Computed values

| crystal | space group | theory | E<sub>f</sub> [eV/atom] |
|---|---|---|---|
| Ag<sub>2</sub>LaLi | R-3m | PET-OMAD-S (machine-learned potential) | -0.15 |